Computed values

scalar-relativistic PBE0 predicts that a pair of neutral Ca and Pd atoms in vacuum (lowest electronic state found, head-on collision, by centre-of-mass energy) (remark: not checked against measurements) has a distance of closest approach (at 1000 eV) of 0.586 Å and a distance of closest approach (at 3000 eV) of 0.4003 Å.

scalar-relativistic ωB97M-V predicts that a pair of neutral Cl and Cs atoms in vacuum (lowest electronic state found, head-on collision, by centre-of-mass energy) (remark: not checked against measurements) has a distance of closest approach (at 1000 eV) of 0.593 Å and a distance of closest approach (at 3000 eV) of 0.4006 Å.